Q: What does rev-vdW-DF2 give for Li2MgCuF6 (P4/mmm)?
A: The calculated bandgap is 0.0 eV.

Q: What does DFT (PBEsol) give for potassium hypomanganate (K3MnO4) (I-42m)?
A: The calculated bandgap is 1.2 eV.

Q: What does AK13 give for alpha-gallia (R-3c) (under biaxial strain of -2.4% in the (10-10) plane)?
A: The calculated bandgap is 4.1 eV.
As measured, unstrained Ga2O3 (α, corundum, R-3c) has a band gap of 5.1 eV.

Task: estimate the r²SCAN+D3(BJ) result for C34H20F4O2 (P-1) (pressurized to 3 GPa).
Answer: calculated bandgap 1.0 eV

Task: estimate the rVV10 result for C6H11F6N2P (P21/c) (at 2 GPa).
Answer: calculated bandgap 4.7 eV

Task: estimate the hybrid DFT (HSE06) result for ZnCo2Gd3 (P4/mmm) (same cell size and shape as Lu3Co2Zn).
Answer: calculated bandgap 0.0 eV

Task: estimate the r²SCAN0 result for In2CaSiO6 (Cc) (under biaxial strain of -2.4% in the (001) plane).
Answer: calculated bandgap 5.0 eV

Q: What does evGW0@PBEsol give for Sn2SeTe (Pmn21)?
A: The calculated bandgap is 0.7 eV.